Formula & Space group & Case & Theory & Result \\
\hline
cubic MnPdNiIn & F$\bar{4}$3m, #216 & - & PBE & DOS within ~0.2 eV of E$_{F}$ 0.569 states/eV per atom; mean Fermi velocity ⟨v$_{F}$⟩ 5.693 10⁵ m/s; spin polarization ratio near the Fermi energy -28.63 %; maximum spin magnetic moment on a single atom 3.722 μ_B \\
monoclinic SnHg$_{3}$Se$_{2}$Te$_{2}$ & Pm, #6 & - & rVV10 & DOS within ~0.2 eV of E$_{F}$ 0.445 states/eV per atom \\
TaNbC2 & P-6m2 & +1% uniaxial strain along [11-20] & PBE & DOS within ~0.2 eV of E$_{F}$ 0.447 states/eV per atom; mean Fermi velocity ⟨v$_{F}$⟩ 5.933 10⁵ m/s; axial stress under uniaxial loading (tensile positive) -0.158 GPa \\
orthorhombic HfTaNbN$_{3}$ & Imm2, #44 & 16 GPa & PBE & DOS within ~0.2 eV of E$_{F}$ 0.322 states/eV per atom \\